* ScMnCo4Al2 (P4/mmm): DFT (r2SCAN) magnetic moment 0.00 μ_B/atom
* MgBe₄Se₅ (P2₁): Boltzmann equation in r2SCAN+rVV10 relative coherence contribution to the lattice thermal conductivity at 300 K (BTE, r2SCAN) 0.75 %, ratio of largest to smallest principal lattice thermal conductivity at 300 K from the phonon Boltzmann equation at the r²SCAN level 1.23, κ_lat along the lowest-conductivity axis (T = 300 K, r2SCAN+rVV10) 21 W/(m K), average phonon broadening relative to mode frequency at 300 K from the BTE with the r2SCAN functional 0.46 %, Tr(κL)/3 at 300 K from DFT (r2SCAN) and the Boltzmann transport equation 23.22 W/(m K)
* RbNaCaI₃Br (Pnma): DFT (r2SCAN) calculated band-gap energy 3.91 eV
* TlHg₂Cl₅ (P2₁/m): r2SCAN+rVV10 K0 18 GPa
* CsSc(SeO₃)₂(101) slab (Pnma): r2SCAN+rVV10 γ_surf 0.39 J/m^2
* Bi₆O₆TeBr₄ (Amm2): r2SCAN with the gap of HSE06, with independent particles extinction coefficient κ of the film at a wavelength of 248 nm 1.49, film refractive index at 248 nm 3.10
* ordered Cd₀.₅Zn₀.₅Sb (P2₁2₁2₁): r2SCAN+rVV10 E_f -0.05 eV atom⁻¹
* LuScSb₂ (R3̄m), spin-orbit: if heavy: the Boltzmann equation for a metal (r2SCAN, scaled by Ziman's formula, with PBEsol's spin-orbit correction) r2SCAN Ziman electron-phonon resistivity at 77 K, SOC-corrected where applicable 3.14 μΩ-cm
* KZnInSbAs(102) slab (Pnma): r2SCAN+rVV10 γ_surf 0.58 J/m^2
* AgZn₂Al (R3̄m): DFT (r2SCAN) E_f 0.00 eV atom⁻¹
* BiMoN₃ (R3c): hybrid DFT (HSE06) calculated minimum direct band gap 2.07 eV
* TlBa₆Zr₆TaO₂₁ (R3̄): hybrid DFT (HSE06) calculated band-gap energy 4.06 eV